Q: What does r2SCAN+rVV10 give for a film of LuPd(110) on Lu$_{2}$Si$_{2}$O$_{7}$(010), lattice match 4 (remark: this method failed a lab check: work of separation)?
A: The W$_{sep}$ is 1.49 J/m^2.